* boron nitride (F-43m), W_{i}, neutral charge state: DFT-PBEsol (remark: from a small supercell, whose images affect the defect strongly) W self-force constant along the softest principal axis 68.5 eV/Å², intermediate principal value of the onsite force-constant tensor Φ_ii of the tungsten atom 72.6 eV/Å², largest eigenvalue of the on-site force-constant matrix of W 81.5 eV/Å²